At the PBEsol level, RbTlZn₂As₂ in P3̄m1, No. 164 (with the lattice vectors of RbTlZn₂Sb₂) shows an elastic modulus C44 of 11.30 GPa, a ν_VRH of 0.161, a longitudinal sound speed in the polycrystalline material of 2.586 km/s, a S-wave velocity of the polycrystalline material of 1.643 km/s and a θD from elastic constants of 172.7 K.
At the HSE06 level, Sc₃BiN in Pm3̄m, No. 221 shows a calculated energy gap of 0.00 eV.
At the r2SCAN+D3(BJ) level, Sn₃S₅Te in P31m, No. 157 shows a volume of 24.9 Å³ per atom.
According to HSE06, Hf₄NbS₈Te₂ in P3m1, No. 156 has a density of states N(E) averaged over approximately EF ± 0.4 eV of 0.257 states/eV per atom.
According to HSE06, iridium oxide in Pa3̄, No. 205 has a bulk modulus B of 346 GPa.
At the HSE06 level, CdMgSe₂ in Cmc2₁, No. 36 shows a volume of 25.8 Å³ per atom.
At the HSE12s level, Y2Si2O7 in Fd-3m (-1% uniaxial strain along [110]) shows a calculated minimum direct energy gap of 7.170 eV.
At the r²SCAN level, KNi2Sb2P2 in Immm shows a volume of 22.3 Å³ per atom.
According to r²SCAN, Cs₂Rb₂KCuBi₂ in R3̄m, No. 166 has a volume of 43.1 Å³ per atom.
At the WC level, Pb₇SSe₄Te₂ in R3̄m, No. 166 shows a calculated minimum direct energy gap of 0.515 eV.
According to PBEsol, Ba₃Ta₂CrO₉ in P3̄m1, No. 164 (remark: without LO-TO splitting) has an ω_max(Γ) of 722 cm⁻¹.
At the PBEsol level, BaSrCaPbSe4 in P1 (remark: doubtful: it relaxed to a cell whose proportions differ from the given one's by over 8%) shows a ΔHf of -1.65 eV per atom.
At the PET-MAD-S 1.6 (machine-learned potential) level, Y₃Ru₂In in P4/mmm, No. 123 shows a ΔHf of -0.50 eV per atom.
At the evGW0@r2SCAN level, C₆H₁₀O₆ in C2, No. 5 (at a pressure of 6 GPa) shows a calculated minimum direct energy gap of 7.921 eV.
At the HSE06 level, TaSn₄S₈Se₂ in P3m1, No. 156 shows a density of states N(E) averaged over approximately EF ± 0.4 eV of 0.117 states/eV per atom.
At the r²SCAN level, ZnSn2Se3 in I4/mmm shows a ΔHf of -0.41 eV per atom.
At the WC level, BeHg₃S₄ in P4̄3m, No. 215 (at a pressure of 1 GPa) shows a calculated energy gap of 0.33 eV.
According to PBEsol, AgBiSiSe4 in P1 has an E − E(I4̄ ordering) of -3.395 meV per atom.
At the PBEsol level, YSn2 in Cmcm shows a volume of 25.3 Å³ per atom.
According to r2SCAN+D3(BJ), Ta₂Sn₂S₇Se in P3m1, No. 156 has a volume of 21.5 Å³ per atom.
At the r²SCAN level, Cu₄Se₃ in I4₁/amd, No. 141 shows a ΔHf of -0.01 eV per atom.
According to rSCAN, nickel trialuminide in P6₃/mmc, No. 194 has a volume of 14.1 Å³ per atom.
At the M05-2X level, Ba₂SnSeS₆ in Pmn2₁, No. 31 shows a calculated energy gap of 3.81 eV.
At the PBEsol level, Ga₂Sb₄N₃P₃ in P3m1, No. 156 shows a min. optical phonon freq. at Γ (imag. as negative) of 12.24 cm⁻¹.
According to r²SCAN, CrZn in P4/nmm, No. 129 (parallel spins) has a volume of 12.7 Å³ per atom.
At the SevenNet-0 (machine-learned potential) level, Ca2In3GaB4O14 in R3 shows a ΔHf of -2.26 eV per atom.
According to WC, a sheet of InGaSSe (+0.75% biaxial strain in its plane) has an ionization energy of 5.39 eV.
At the HSE06@PBE level, boron oxide-I (uniaxially strained by -3% along [0001]) shows a calculated minimum direct energy gap of 8.828 eV.
At the PBEsol level, YFeGa in P4/nmm (+2% biaxial strain in the (110) plane) shows a density of states N(E) averaged over approximately EF ± 0.2 eV of 0.829 states/eV per atom, an E_strained − E_unstrained of 7.547 meV per atom and a mean in-plane stress (negative in compression) of 3.355 GPa.
According to r²SCAN, Al₄PAs₃ in Amm2, No. 38 (with the lattice vectors of Ga₄PAs₃) has a calculated minimum direct energy gap of 1.748 eV.
According to r2SCAN+rVV10, Hf₃S₅Se in R3, No. 146 has a volume of 22.8 Å³ per atom.
According to PBEsol, Mg₄Au₈Al₃Si in Pm3̄m, No. 221 has a min. optical phonon freq. at Γ (imag. as negative) of 15.24 cm⁻¹.